Calculated properties

compound; space group; system; method; remark; result
ZrTi4Ir; C2/m; (100) surface, 16.1 Å film; BEEF-vdW; doubtful: it includes the strain energy of another functional's geometry; surface energy γ 2.37 J/m²
Ga4NP3; Pmm2, orthorhombic; tellurium-on-phosphorus substitution (site 2 of 2), 1 out of 12; HSE; doubtful: it includes the strain energy of another functional's geometry; energy of substitution 1.17 eV
Mg3MnN3; P3, trigonal; -; MGGAC; -; "calculated largest gap near EF 0.965 eV; calculated energy of the lowest unoccupied state relative to the highest occupied state 0.965 eV"
YbNi4As2 (001) surface; P42/mnm, tetragonal; 3.7-Å-thick slab; r²SCAN; -; surface energy γ 1.53 J/m²
Hf10Ga6C; P-31m, trigonal; -; PET-OMat-S (machine-learned potential); -; V/N 18.6 Å^3/atom
HfTiAsP; P-3m1; (11-20) surface, 3.6 Å film; HSE; -; electronic density of states near the Fermi level (within about 0.2 eV) 0.343 states/eV per atom
MgY3C; Pm-3m, cubic; neutral vacancy on the magnesium sublattice, 40-atom host supercell; r²SCAN; -; electronic density of states near the Fermi level (within about 0.4 eV) 0.833 states/eV per atom
Rb2LiCrI6; P-3m1; -; r²SCAN+rVV10; -; magnetization M 0.30 μ_B/atom